First-principles data

r2SCAN+U gives Bi7Ni2Fe3O18 (space group #143) a formation energy of -1.37 eV/atom.
r2SCAN predicts that HgIn2Se2 (space group #187) has a formation energy of -0.51 eV/atom.
r2SCAN predicts that Pt2NiGe (space group #123) has a formation energy of -0.27 eV/atom.
r2SCAN+rVV10 predicts that CsMnAs (space group #129) has a formation energy of -0.68 eV/atom.